Calculated properties

At the r2SCAN with semicore states level, a Zn atom (bonded to 4 O at 1.90 to 2.01 Å) in amorphous In-Ga-Zn-O (In:Ga:Zn = 1:3:6) (defect-free, quenched sample 6) (remark: such values missed their lab check; a learned potential made the glass) shows a zinc-67 quadrupolar coupling C_Q of 19.4 MHz.
At the r2SCAN meta-GGA level, a Zn atom (neighbours O at 1.91, 1.97, 2.02 and 2.13 Å; nearest metal In at 3.09 Å; 1.99 Å from the defect) at an O vacancy (charge +2; the missing O was bonded to 2 Ga and 1 Zn; nearest metals Zn at 2.0 Å, Ga at 2.4 Å, Ga at 3.0 Å, Zn at 3.5 Å and In at 3.6 Å) in amorphous In-Ga-Zn-O (In:Ga:Zn = 1:4:1) (remark: such values missed their lab check; a learned potential made the glass) shows a zinc-67 quadrupolar coupling C_Q of 50.5 MHz and an EFG asymmetry parameter η of 0.29.
According to HSE06 on r2SCAN geometries, a Zn atom (bonded to 4 O; 2.12 Å from the defect) at an O vacancy (charge +2; the missing O was bonded to 4 Zn; nearest metals Zn at 1.9 Å, Zn at 2.0 Å, Zn at 2.1 Å, Zn at 2.9 Å and Zn at 3.3 Å) in amorphous In-Zn mixed oxide with a molar In-to-Zn ratio of 1:5 (remark: such values missed their lab check; a learned potential made the glass) has a zinc-67 quadrupolar coupling C_Q of -10.2 MHz.
According to LAK on r2SCAN geometries, a Zn atom (neighbours O at 1.96, 1.97 and 1.98 Å; H at 1.64 Å; nearest metal Zn at 2.73 Å; 1.64 Å from the defect) at an O vacancy holding two H (charge 0; as two H on metals; the missing O was bonded to 1 Ga and 3 Zn; nearest metals Zn at 1.9 Å, Zn at 2.0 Å, Zn at 2.5 Å, Ga at 3.2 Å and Zn at 3.3 Å) in amorphous In-Ga-Zn-O (In:Ga:Zn = 2:1:3) (remark: such values missed their lab check; a learned potential made the glass) has a zinc-67 quadrupolar coupling C_Q of -10.5 MHz and an EFG asymmetry parameter η of 0.69.
According to LAK on r2SCAN geometries, a Zn atom (bonded to 4 O at 1.94 to 2.01 Å) (the lower in coupling of 2 such) in amorphous Ga-Zn mixed oxide with a molar Ga-to-Zn ratio of 1:1 (defect-free, quenched sample 8) (remark: such values missed their lab check; a learned potential made the glass) has a zinc-67 quadrupolar coupling C_Q of -14.0 MHz.
At the r2SCAN meta-GGA level, a Zn atom (bonded to 3 O and 1 H; to 4 O without the defect; 1.75 Å from the defect) at an O vacancy with one H 3.2 Å away (charge -1; as H on metal; the missing O was bonded to 4 Zn; the metals nearest to the vacant site are Zn at 1.5 Å, Zn at 1.6 Å, Zn at 2.0 Å, Zn at 2.7 Å and Zn at 3.2 Å) in amorphous In-Zn mixed oxide with a molar In-to-Zn ratio of 1:3 (remark: such values missed their lab check; a learned potential made the glass; it may ionize in a larger cell; metals trap two of the electrons, and in HSE06 such forms are almost never as stable as charge +1) shows a zinc-67 quadrupolar coupling C_Q of 22.5 MHz and an EFG asymmetry parameter η of 0.34.
At the r2SCAN with semicore states level, a Zn atom (bonded to 4 O at 1.94 to 2.03 Å) (the lower in coupling of 2 such) in amorphous Ga-Zn oxide (Ga:Zn = 1:5) (defect-free, quenched sample 5) (remark: such values missed their lab check; a learned potential made the glass) shows a zinc-67 quadrupolar coupling C_Q of 18.6 MHz.
According to HSE06 on r2SCAN geometries, a Zn atom (bonded to 4 O; 3.42 Å from the defect) (the higher in coupling of 2 such) at an O vacancy holding one H (charge -1; as H on metal; the missing O was bonded to 4 Zn; nearest metals Zn at 1.8 Å, Zn at 1.8 Å, Zn at 2.0 Å, Zn at 2.1 Å and Zn at 2.9 Å) in amorphous In-Zn oxide (In:Zn = 1:2) (remark: such values missed their lab check; a learned potential made the glass; it may ionize in a larger cell; metals trap two of the electrons, and in HSE06 such forms are almost never as stable as charge +1) has a zinc-67 quadrupolar coupling C_Q of 19.2 MHz.
According to LAK on r2SCAN geometries, a Zn atom (bonded to 4 O; 3.41 Å from the defect) at an O vacancy (charge +2; the missing O was bonded to 1 In and 2 Zn; nearest metals In at 2.2 Å, Zn at 2.7 Å, Zn at 2.8 Å, Zn at 2.8 Å and Zn at 3.0 Å) in amorphous In-Ga-Zn-O (In:Ga:Zn = 5:1:6) (remark: such values missed their lab check; a learned potential made the glass; includes a lasting rearrangement of the glass) has a zinc-67 quadrupolar coupling C_Q of 22.6 MHz.
At the r2SCAN meta-GGA level, a Zn atom (bonded to 4 O; 2.67 Å from the defect) at interstitial H (charge +1; as a hydroxyl; nearest metals Ga at 2.5 Å, In at 2.6 Å, Zn at 2.7 Å, In at 2.8 Å and Ga at 2.8 Å) in amorphous In-Ga-Zn-O (In:Ga:Zn = 2:3:1) (remark: such values missed their lab check; a learned potential made the glass) shows a zinc-67 quadrupolar coupling C_Q of 45.2 MHz and an EFG asymmetry parameter η of 0.31.
At the LAK on r2SCAN geometries level, a Zn atom (bonded to 4 O at 1.90 to 2.07 Å) in amorphous In-Ga-Zn-O (In:Ga:Zn = 1:1:2) (defect-free, quenched sample 7) (remark: such values missed their lab check; a learned potential made the glass) shows a zinc-67 quadrupolar coupling C_Q of 31.6 MHz.
According to r2SCAN meta-GGA, a Zn atom (bonded to 4 O; 2.57 Å from the defect) at an O vacancy holding two H (charge +2; as one H on metal and a hydroxyl; the missing O was bonded to 2 Ga and 1 Zn; nearest metals Ga at 1.6 Å, Zn at 2.7 Å, Ga at 2.8 Å, Ga at 2.8 Å and Ga at 3.1 Å) in amorphous In-Ga-Zn-O (In:Ga:Zn = 1:2:1) (remark: such values missed their lab check; a learned potential made the glass) has a zinc-67 quadrupolar coupling C_Q of -22.0 MHz and an EFG asymmetry parameter η of 0.29.
According to LAK on r2SCAN geometries, a Zn atom (neighbours O at 1.87, 1.94, 2.05 and 2.14 Å; nearest metal Zn at 2.78 Å; 2.74 Å from the defect) at an O vacancy (charge +2; the missing O was bonded to 2 In and 2 Zn; nearest metals In at 2.3 Å, In at 2.5 Å, Zn at 2.5 Å, Zn at 2.7 Å and Zn at 2.8 Å) in amorphous In-Ga-Zn-O (In:Ga:Zn = 5:1:3) (remark: such values missed their lab check; a learned potential made the glass; includes a lasting rearrangement of the glass; the sign means little, as η is near 1) has a zinc-67 quadrupolar coupling C_Q of -31.8 MHz and an EFG asymmetry parameter η of 0.94.
According to r2SCAN meta-GGA, a Zn atom (bonded to 4 O; to 5 O without the defect; 2.56 Å from the defect) at an O vacancy (charge 0; the missing O was bonded to 1 In, 1 Ga and 2 Zn; nearest metals Ga at 1.6 Å, Zn at 1.7 Å, In at 2.1 Å, Zn at 2.6 Å and Ga at 3.3 Å) in amorphous In-Ga-Zn-O (In:Ga:Zn = 1:1:4) (remark: such values missed their lab check; a learned potential made the glass) has a zinc-67 quadrupolar coupling C_Q of 27.1 MHz and an EFG asymmetry parameter η of 0.42.
At the LAK on r2SCAN geometries level, a Zn atom (bonded to 3 O at 1.91 to 1.96 Å) in amorphous Ga-Zn mixed oxide with a molar Ga-to-Zn ratio of 2:1 (defect-free, quenched sample 4) (remark: such values missed their lab check; a learned potential made the glass) shows a zinc-67 quadrupolar coupling C_Q of 44.4 MHz.
At the HSE06 on r2SCAN geometries level, a Zn atom (neighbours O at 1.96, 2.05, 2.12 and 2.30 Å; H at 1.74 Å; nearest metal Zn at 2.82 Å; 1.74 Å from the defect) at an O vacancy holding one H (charge +1; as H on metal; the missing O was bonded to 2 In and 1 Zn; nearest metals Zn at 1.9 Å, In at 2.2 Å, In at 2.5 Å, Zn at 3.2 Å and In at 3.2 Å) in amorphous In-Zn mixed oxide with a molar In-to-Zn ratio of 5:1 (remark: such values missed their lab check; a learned potential made the glass) shows a zinc-67 quadrupolar coupling C_Q of -12.9 MHz and an EFG asymmetry parameter η of 0.56.
At the HSE06 on r2SCAN geometries level, a Zn atom (bonded to 4 O; to 5 O without the defect; 2.35 Å from the defect) at an O vacancy (charge +2; the missing O was bonded to 3 Ga and 1 Zn; nearest metals Ga at 2.1 Å, Ga at 2.3 Å, Ga at 2.3 Å, Zn at 2.4 Å and Ga at 3.0 Å) in amorphous In-Ga-Zn-O (In:Ga:Zn = 1:3:2) (remark: such values missed their lab check; a learned potential made the glass) shows a zinc-67 quadrupolar coupling C_Q of 19.4 MHz.
According to HSE06 on r2SCAN geometries, a Zn atom (bonded to 3 O; to 4 O without the defect; 1.82 Å from the defect) at an O vacancy holding one H (charge -1; as H on metal; the missing O was bonded to 1 Ga and 3 Zn; nearest metals Zn at 1.6 Å, Zn at 1.8 Å, Ga at 1.9 Å, Zn at 2.0 Å and In at 3.4 Å) in non-crystalline InGaZnO<sub>4</sub> (remark: such values missed their lab check; a learned potential made the glass; metals trap two of the electrons, and in HSE06 such forms are almost never as stable as charge +1) has a zinc-67 quadrupolar coupling C_Q of -16.7 MHz.
At the HSE06 on r2SCAN geometries level, a Zn atom (bonded to 5 O; 2.78 Å from the defect) at interstitial H (charge +1; as a hydroxyl; nearest metals In at 2.5 Å, Ga at 2.5 Å, In at 2.6 Å, In at 2.7 Å and Zn at 2.8 Å) in amorphous In-Ga-Zn-O (In:Ga:Zn = 3:1:2) (remark: such values missed their lab check; a learned potential made the glass) shows a zinc-67 quadrupolar coupling C_Q of 25.9 MHz.
According to r2SCAN meta-GGA, a Zn atom (bonded to 5 O; to 4 O without the defect; 3.92 Å from the defect) at interstitial H (charge -1; as H on metal; nearest metals Ga at 1.5 Å, Ga at 2.4 Å, Ga at 2.6 Å, Ga at 3.0 Å and Ga at 3.1 Å) in amorphous Ga-Zn mixed oxide with a molar Ga-to-Zn ratio of 5:1 (remark: such values missed their lab check; a learned potential made the glass; usually not the lowest form at this charge; the sign means little, as η is near 1) has a zinc-67 quadrupolar coupling C_Q of -31.5 MHz and an EFG asymmetry parameter η of 0.91.
According to LAK on r2SCAN geometries, a Zn atom (bonded to 4 O at 1.91 to 2.01 Å) in amorphous In-Zn oxide (In:Zn = 1:1) (defect-free, quenched sample 5) (remark: such values missed their lab check; a learned potential made the glass; the sign means little, as η is near 1) has a zinc-67 quadrupolar coupling C_Q of -13.9 MHz.
At the LAK on r2SCAN geometries level, a Zn atom (bonded to 4 O; 2.52 Å from the defect) at interstitial H (charge +1; as a hydroxyl; nearest metals Zn at 2.4 Å, Ga at 2.5 Å, Zn at 2.5 Å, In at 2.9 Å and In at 3.1 Å) in amorphous In-Ga-Zn-O (In:Ga:Zn = 3:2:1) (remark: such values missed their lab check; a learned potential made the glass) shows a zinc-67 quadrupolar coupling C_Q of 14.3 MHz.
At the HSE06 on r2SCAN geometries level, a Zn atom (neighbours O at 1.84, 1.89 and 1.98 Å; nearest metal In at 3.09 Å; 2.76 Å from the defect) at an O vacancy (charge +2; the missing O was bonded to 2 In and 1 Zn; nearest metals In at 2.3 Å, Zn at 2.6 Å, Zn at 2.8 Å, In at 2.9 Å and Zn at 3.2 Å) in amorphous In-Ga-Zn-O (In:Ga:Zn = 2:1:2) (remark: such values missed their lab check; a learned potential made the glass) shows a zinc-67 quadrupolar coupling C_Q of 49.1 MHz and an EFG asymmetry parameter η of 0.71.
According to HSE06 on r2SCAN geometries, a Zn atom (bonded to 4 O; 2.72 Å from the defect) at an O vacancy holding two H (charge +2; as one H on metal and a hydroxyl; the missing O was bonded to 2 Ga and 1 Zn; nearest metals Ga at 1.9 Å, Ga at 1.9 Å, Ga at 2.9 Å, Zn at 3.0 Å and Zn at 3.3 Å) in amorphous Ga-Zn mixed oxide with a molar Ga-to-Zn ratio of 1:2 (remark: such values missed their lab check; a learned potential made the glass) has a zinc-67 quadrupolar coupling C_Q of 17.2 MHz.